Computed values

Q: What does HSE give for Ta$_2$VSi$_6$ in C222, orthorhombic?
A: The density of states within about 0.2 eV of the Fermi level is 0.286 states/eV per atom.

Q: What does GGA-PBEsol give for YNiAl$_5$ in P4/mmm, tetragonal?
A: The density of states within about 0.2 eV of the Fermi level is 0.328 states/eV per atom, the shear modulus (Hill average) is 70.78 GPa, the Young's modulus (Hill average) is 170.7 GPa, the elastic constant C11 is 211.9 GPa, the elastic constant C12 is 32.48 GPa and the elastic constant C13 is 42.33 GPa.

Task: estimate the PBEsol+SOC result for CuTaGe in I4/mmm, tetragonal.
Answer: density of states within about 0.2 eV of the Fermi level 0.243 states/eV per atom

Task: estimate the HSE result for Rh$_2$CuSi in Fm$\bar{3}$m, cubic.
Answer: density of states within about 0.2 eV of the Fermi level 0.255 states/eV per atom and mean Fermi velocity 7.994 10⁵ m/s

Q: What does r2SCAN+SOC give for Mg$_2$Sc$_2$Au$_4$B in I4/mmm, tetragonal?
A: The density of states within about 0.2 eV of the Fermi level is 0.507 states/eV per atom.

Q: What does r2SCAN+D3(BJ)-ATM give for Pd$_2$AgZn in P4/mmm, tetragonal (with the lattice vectors of Au$_2$AgZn)?
A: The density of states within about 0.2 eV of the Fermi level is 0.240 states/eV per atom.

Task: estimate the HISS result for CaLa$_2$Mg in P4mm, tetragonal (with the lattice vectors of CaLa$_2$Zn).
Answer: density of states within about 0.2 eV of the Fermi level 1.011 states/eV per atom and mean Fermi velocity 2.825 10⁵ m/s

Task: estimate the GGA-PBEsol result for CrNi5 in F-43m (remark: not the ground state).
Answer: density of states within about 0.2 eV of the Fermi level 1.885 states/eV per atom, spin polarisation near the Fermi level 59.61 %, shear modulus (Hill average) 97.18 GPa, Young's modulus (Hill average) 249.7 GPa, elastic constant C11 299.2 GPa and elastic constant C12 140.2 GPa